Q: What does r²SCAN+rVV10 give for the Bi2Se3(0001) (R-3m)/V2O5(001) (P21/m) interface?
A: The work per unit area to separate the interface into two free surfaces is 0.226 J/m2, the shortest distance across the interface is 2.97 Å and the interface dipole is -1.52 eV.

Q: What does r²SCAN+rVV10 give for the CdSe(110) (F-43m)/RbHoSe2(10-14) (R-3m) interface?
A: The work per unit area to separate the interface into two free surfaces is 0.540 J/m2, the shortest distance across the interface is 2.71 Å and the interface dipole is 1.29 eV.

Q: What does r²SCAN+rVV10 give for the HfS2(0001) (P-3m1)/SbI3(0001) (R-3) interface?
A: The work per unit area to separate the interface into two free surfaces is 0.209 J/m2, the shortest distance across the interface is 3.64 Å and the interface dipole is 0.0238 eV.

Task: estimate the r²SCAN+rVV10 result for the MgI2(0001) (P-3m1)/RbHoSe2(11-20) (R-3m) interface, lattice match 2.
Answer: work per unit area to separate the interface into two free surfaces 0.204 J/m2, shortest distance across the interface 3.52 Å and interface dipole -0.0709 eV